We ran r²SCAN on PdSbO4 (I41md) and found that its bulk modulus is 195 GPa.